Calculated properties

Within r2SCAN+rVV10, a 5-atom Fe cluster on bare NiAl(110) (lowest heaped or upright form) is found to have a d_min(Fe-Fe) in the cluster of 2.35 Å, a d_min to surface Ni of 2.43 Å, a net Bader charge of the cluster of -0.46 e, a net spin magnetization of the cluster by Hirshfeld partitioning of 15.3 μB and a cluster adhesion energy referenced to the unrelaxed gas-phase cluster in its supported shape (positive means bound) of 8.41 eV.